The (10-10) face of Pd3In (P63/mmc, no. 194) (9.8 Å film) was studied in rVV10 (remark: doubtful), where its density of electronic states g(E) within roughly 0.2 eV on either side of the Fermi level equals 0.761 states/eV per atom.
Within PET-OMat-S (machine-learned potential), Cd substituting for Al in ZrIrNiAl (F-43m) (1 in 8) is found to have a substitutional energy of 1.41 eV.
Within HSE06, N at the O position in Ca4OCl6 (P63mc, no. 186) (1 in 4) (remark: doubtful: differences from other cells or methods may come from unequal k-meshes, smearings or other settings) is found to have a largest on-site spin moment of 0.560 Bohr magnetons.
Sr2Zn7In (P-4m2, no. 115) was studied in BEEF-vdW, where its density of electronic states g(E) within roughly 0.4 eV on either side of the Fermi level equals 0.485 states/eV per atom.
A neutral vacancy on the Nb sublattice (site 3 of 3) in Nb3MoS7Se (R3m, no. 160) (36-atom cell) was studied in GAM, where its density of electronic states g(E) within roughly 0.4 eV on either side of the Fermi level equals 0.481 states/eV per atom.
A neutral Yb-on-Cu antisite in Yb3Cu4Si4 (C2/m, no. 12) (33-atom cell, from the pure elements) was studied in HSE06 (remark: doubtful: it includes the strain energy of another functional's geometry), where its formation energy E_f equals 1.69 eV.
Within PBEsol, TiRe3Pd10Cu2 (Pmmm, no. 47) is found to have an avg. distance from Re to its 12 NNs of 2.721 Å.
Within r2SCAN, alpha-Cr is found to have a density of electronic states g(E) within roughly 0.4 eV on either side of the Fermi level of 0.683 states/eV per atom.
Li4ScIn3Te8 (C2/m, no. 12) was studied in PBEsol, where its bulk modulus equals 42 GPa.
Within PET-OMAD-S (machine-learned potential), a neutral S-on-Se antisite (site 2 of 3) in Mg2Pb5S4Se3 (R3m, no. 160) (42-atom cell, from the pure elements) is found to have a formation energy E_f of -0.16 eV.
Within r2SCAN, the (001) surface of PtN2 (Pa-3) (7.2 Å film) is found to have a theoretical Eg of 0.00 eV.
Within EV93, GaAl3BAs5 (Imm2, no. 44) is found to have a theoretical lowest direct band-gap energy E_dir of 1.014 eV.